Computed values

Crystal; Space group; Functional; Formation energy from the elements [eV/atom]
TaVO5; I4mm, No. 107; LDA; -2.7